hexagonal La2O3 [P-3m1], fluorine atom occupying an oxygen lattice site, charge 0, spin 1/2, on the O site with 6 La at a mean 2.73 Å, about C3v symmetry, nucleus: La with 7 O at 2.35 to 2.73 Å, 3.88 Å from the atom with the most spin, mean of 3 alike; DD-PBE0 on HSE06 geometries (remark: hardly checked against measurements for such a metal; this charge is never the stable one; the defect's images may have set the spin's place; the orbital term is left out, and may be large; the isotropic part lacks core polarization); isotropic ¹³⁹La hyperfine coupling a: 2.19 MHz; axial ¹³⁹La hyperfine coupling b (A∥ = a + 2b): -0.07 MHz
hexagonal Hf [P63/mmc], γ-line for a rigid shift of 1/3[-12-10] on the (10-10) plane, 3% out-of-plane compression, with work against the resulting constant stress counted in the energy; r2SCAN (remark: not checked against measurements); unstable stacking fault energy (relaxed only along the normal): 507 mJ/m²; fraction of the slip at the energy's maximum (relaxed only along the normal): 0.42; greatest restoring stress (relaxed only along the normal): 6.40 GPa
CH3CH2CHC on Si-terminated TiSi(210) (b < c < a setting); rev-vdW-DF2; net Bader charge on the adsorbate: -1.29 e; work function change on adsorption (one adsorbate per 0.97 nm²): -0.48 eV; highest harmonic wavenumber of the adsorbate: 3019 cm-1
the aqueous cleavage of the B-O bond of B(OH)2-OSi(OH)3 (a cluster model of borosilicate glass) by two HF, 3 further explicit waters, etchant at 1 mol/L, its parts already together, associative path; ωB97M-V/SMD//B3LYP-D4 (remark: this method missed its lab check); electronic energy of the reactant complex relative to the separated reactants: -41.9 kJ/mol; electronic energy of the first transition state relative to the separated reactants (B-F forms and H transfer): -16.7 kJ/mol; electronic energy of the first intermediate relative to the separated reactants (adduct): -56.2 kJ/mol; electronic energy of the second transition state relative to the separated reactants (H transfer): -36.7 kJ/mol; electronic energy of the second intermediate relative to the separated reactants (adduct): -63.6 kJ/mol; electronic energy of the third transition state relative to the separated reactants (B-O breaks and 3 H transfers): -30.6 kJ/mol
atomic Cl/InAs(110), clean surface, coverage of 0.64 nm⁻²; r2SCAN+rVV10 (remark: this method missed its lab check; a self-trapped state could be lower; the gap nearly closes, so it's sensitive to the cell and method); adsorption energy (negative if bound): -2.48 eV; adsorption energy (against half a free Cl2 molecule): -1.18 eV
stack of α-In2Se3-type Ga2Se3 (fourfold side down), α-In2Se3-type Ga2Se3 (fourfold side up) and α-In2Se3-type Ga2Se3 (fourfold side up) (bottom to top) in AbBcA BaCcB CbAaC stacking, bottom-up stacking notation, uppercase anions; r2SCAN+rVV10 (remark: not checked against measurements); valence band maximum relative to the vacuum above (at 0.32 of the way from Γ to M): -3.833 eV; share of the valence band maximum on layer 1 from the bottom: 70 %; share of the valence band maximum on layer 2 from the bottom: 30 %; share of the valence band maximum on layer 3 from the bottom: 0.00 %; conduction band minimum relative to the vacuum above (at M): -3.638 eV; share of the conduction band minimum on layer 1 from the bottom: 0.00 %
hafnon (HfSiO4), fluorine-vacancy pair (F_O–V_O), charge +1, C1 symmetry, atom: the defect's F, with 1 Si and 2 Hf as neighbours; r2SCAN; on-site force constant (stiffest axis, with all other atoms held): 14.9 eV/Å²; on-site force constant (middle axis, with all other atoms held): 5.87 eV/Å²; on-site force constant (softest axis, with all other atoms held): 3.31 eV/Å²
gaseous CoBr⁻, quartet, anion of: cobalt monobromide; r2SCAN-D4//ωB97X-D3(BJ) (remark: the doublet is spin-contaminated, so the true gap may differ much; a ground state's spin is unsure); electronic energy of the doublet relative to the quartet: 0.41 eV